LaLiAuAg [R3m], with the lattice vectors of LaPdAuAg
functional: DFT (r2SCAN)
calculated band gap: 0.00 eV